Calculated properties

- perovskite SrTiO3 with 1 Ti for Sr and 1 Sr vacancy in 8 formula units, lowest arrangement found, stress-free: LDA (remark: not checked against measurements) energy relative to 0.75 perovskite SrTiO3 + 0.375 rutile TiO2 291.9 meV per formula unit